| Formula | Case | Theory | Remark | Result |
|---|---|---|---|---|
| reaction MoCp(CO)2(NO)(g) + 3/2 N2H4(g) → Mo(s) + 4 HCN(g) + 3 CO(g) + 7/2 H2(g) | - | CCSD(T) with measured sublimation enthalpies | - | enthalpy change of the reaction at 298 K 2.62 eV |
| CCCC(ads) → CCC(ads) + C(ads) on mixed-terminated (Co/Si) CoSi(100) | - | harmonic transition-state theory on r2SCAN+rVV10//rev-vdW-DF2 | the same calculation in rev-vdW-DF2 missed its lab check on barriers; the surface itself rearranges; the slab's lower magnetic state isn't used | log10 of the forward rate constant in s⁻¹ at 200 °C 3.2; log10 of the forward rate constant in s⁻¹ at 300 °C 4.7; log10 of the forward rate constant in s⁻¹ at 400 °C 5.8; log10 k$_{b}$ (s⁻¹ per site, unit coverages) at 300 °C 7.2 |
| hydroxylated monoclinic HfO2(-111), with 2.3 terminal OH and 2.3 bridging OH per nm² | O atom (bonded to H and S; donating an H bond to O) of intact adsorbed MeSO3H, coverage 0.76 per nm² | r2SCAN on r2SCAN+rVV10 geometries | at best metastable, as a reacted form is lower | ground-state partial charge on O from Bader analysis -1.30 e; net Bader charge of the core-ionized oxygen atom, core-hole charge included -0.80 e; number of electrons gained by the adsorbate on core-hole formation from Bader analysis, which overestimates the charge transfer 0.17 |
| amorphous In-Ga-Zn oxide (In:Ga:Zn = 5:1:3) | O atom (bonded to 3 In and 1 Zn; 3.83 Å from the defect) at interstitial H (charge +1; as a hydroxyl; nearest metals In at 2.5 Å, In at 2.6 Å, In at 2.7 Å, In at 2.7 Å and In at 3.0 Å) | LAK on r2SCAN geometries | such values missed their lab check; a learned potential made the glass | ¹⁷O quadrupole coupling C_Q (eQV_zz/h) 3.33 MHz |
| single Mn adatom on the Ru(0001) surface | - | transition-state theory on r2SCAN+rVV10 | this method missed its lab check on barriers; only a scale, as the barrier is under 3 kT | single-path hopping rate in the most favourable direction at 400 °C 1.6e+11 s⁻¹ |
| zinc blende Zn0.67Mg0.33O with uncompensated vacancies on 2.08% of the O sites | stress-free, one quasi-random Zn32Mg16O47 cell | HSE06 on r2SCAN+rVV10 geometries | not checked against measurements | total energy relative to the wurtzite structure 32.8 meV per formula unit |
| α-cristobalite SiO$_{2}$(101) slab bearing 4.9 single silanols (≡Si-OH) per square nanometer of surface | band of the Si-O stretch of OH bonded to Si (mixed with the motion of the slab's own bonds; one mode per cell) at the reacting site after the step O-HfCl3* + H2S → O-HfCl2(SH)* + HCl (earlier: HfCl4 binds at O-H and loses Cl as HCl), 1.6 nm² cell | PBEsol | not checked against measurements; the product may have lower forms; rough, from few k-points | per-cell infrared absorption intensity summed over x and y in the surface plane 170 km/mol |
| TiN(111), with a full layer of O in the places of the next N, and H on one O in three | Cl atom (in ClMoO2; bonded to Mo) of the adsorbed product of the step O-H* + MoO2Cl2 → O-MoO2Cl* + HCl, coverage 1.08 per nm² | r2SCAN+rVV10 | an idealized termination; the product may have lower forms | r(Cl-Mo) 2.25 angstrom; Δz above the uppermost heavy atom of the adsorbate-free surface 2.9 angstrom |
| amorphous In-Ga-Zn oxide (In:Ga:Zn = 4:2:3) | O atom (bonded to 4 In; 2.99 Å from the defect) at an O vacancy (charge 0; the missing O was bonded to 3 In and 1 Zn; nearest metals In at 1.8 Å, Zn at 1.8 Å, In at 2.5 Å, In at 3.1 Å and Zn at 3.6 Å) | LAK on r2SCAN geometries | such values missed their lab check; a learned potential made the glass | ¹⁷O quadrupole coupling C_Q (eQV_zz/h) -3.04 MHz |
| the gas-phase dissociation InF(OH)⁺ → In(OH)⁺ + F | - | ωB97M-V//ωB97X-D3(BJ) | not checked against measurements | 0 K dissociation energy 3.63 eV |
| AlHCl on the Al/Rh-terminated (110) surface of RhAl | - | RPBE//rev-vdW-DF2 | the same calculation in rev-vdW-DF2 missed its lab check; a bond is so stretched that an adsorbate may be little more than its pieces | formation energy relative to Al(s) and HCl(g) -2.58 eV |
| interstitial O in amorphous In-Ga-Zn-O with an In:Ga:Zn atomic ratio of 2:1:3 | at a site where it rests at charge 0 as a peroxide ion, with O bonded to Zn at 1.95 Å, Zn at 1.97 Å, Zn at 2.43 Å, and O bonded to Zn at 1.95 Å, In at 2.22 Å, Fermi level at the conduction band minimum, against ½O2 | r²SCAN | a learned potential made the glass; not checked against measurements, and a related check on crystals missed; a single hole may be bound too weakly; one site in one model; a lower form of another sort isn't counted | charged-state formation energy (q = -1) 0.40 eV |